First-principles data

r²SCAN run on Ge3Si (P63mc, #186) finished: formation energy = 0.02 eV/atom
LDA+U run on Sb2RuCoO6 (P4mm) finished: density of states within about 0.2 eV of the Fermi level = 0.497 states/eV per atom, spin polarisation near the Fermi level = -45.14 %, largest spin moment on one atom = 2.733 μB
LDA run on WPBr (P-6m2) (remark: doubtful: it includes the strain energy of another functional's geometry) finished: formation energy = -0.01 eV/atom
PBEsol run on MoWS2Te2, sheet, biaxial strain ε∥ = +1% (remark: doubtful) finished: electron affinity = 4.94 eV
r²SCAN+SOC run on VTaN2 (P-6m2, #187), biaxial ε∥ = +1%, (0001) plane finished: density of states within about 0.2 eV of the Fermi level = 0.063 states/eV per atom
MACE-MPA-0 (machine-learned potential) run on cooperite (PtS), biaxial ε∥ = -3%, (100) plane (remark: without LO-TO splitting) finished: highest zone-center phonon frequency = 439 cm-1
WC run on VHf2CN2 (Imm2, #44), (010) biaxial strain, ε∥ = -4.5%, ε⊥ = 0 (remark: not the ground state; doubtful) finished: density of states within about 0.2 eV of the Fermi level = 0.454 states/eV per atom
PBEsol run on TaScC2 (P63/mmc, #194), in the unit cell of ScTaN2 finished: calculated band gap = 0.00 eV